Calculated properties

ScNi2Sb (P6_3/mmc)
functional: r2SCAN
interband contribution to ε2 at 3 eV: 15
interband contribution to ε2 at 5 eV: 11

Sr3Ga3Si2 (Cmcm)
functional: r2SCAN
interband contribution to ε2 at 0.5 eV: 14
interband contribution to ε2 at 0.75 eV: 21
interband contribution to ε2 at 1 eV: 18
interband contribution to ε2 at 1.25 eV: 20
interband contribution to ε2 at 1.5 eV: 15
interband contribution to ε2 at 2 eV: 15